CS2 in Cmce, No. 64, at 3 gigapascals by B3PW91 → calculated minimum direct energy gap 3.678 eV
cubic BAs in F-43m, No. 216, under +3.38% shear between [110] and [001] by r²SCAN → calculated minimum direct energy gap 2.987 eV; vs measured: unstrained BAs (F-43m): smallest direct gap = 4.12 eV (298 K, ellipsometry)
FrRbAg2Te2 (francium rubidium silver telluride) in P-3m1, No. 164, under +3.38% shear between [11-20] and [1-100] by rev-vdW-DF2 → calculated minimum direct energy gap 0.267 eV
Al2Ga2P2BiSb in Pmm2, No. 25 by HISS → calculated minimum direct energy gap 0.938 eV, G_VRH 43.45 GPa, VRH Young's modulus 108.3 GPa, Poisson's ratio (Hill) 0.247, speed of sound (longitudinal, polycrystalline) 5.117 km s⁻¹, shear sound speed (polycrystalline) 2.967 km s⁻¹